nickel at the Σ3 (111)[1-10] symmetric tilt grain boundary in fcc rhodium, one solute atom per 0.75 nm²
functional: PBEsol
remark: the same calculation in r2SCAN missed its lab check
solute binding energy at the most stable site relative to a substitutional site in bulk Rh, negative if bound: -0.03 eV

Ru at the coincidence interface of Rh(111) with cubic (3C) SiC(111) terminated by Si, substituting for Rh 1.0 Å from the interface plane, one solute atom per 0.75 nm², matched at 4:3 surface cells, rotated by 30°, SiC strained by 0.7% and 0.7%
functional: r²SCAN
remark: not checked against measurements; an idealized interface, with no sites tried inside the SiC
solute segregation energy, referenced to a substitutional site in bulk Rh (negative values favour segregation): 0.18 eV

Ag at the Rh(111)/TaN(0001) coincidence interface with Ta-terminated WC-type TaN, substituting for Rh 3.3 Å from the interface plane, one solute atom per 1.00 nm², matched at 16:13 surface cells, rotated by 13.9°, TaN strained by 1.5% and 1.5%
functional: r²SCAN
remark: not checked against measurements; an idealized interface, with no sites tried inside the TaN
solute segregation energy, referenced to a substitutional site in bulk Rh (negative values favour segregation): -0.38 eV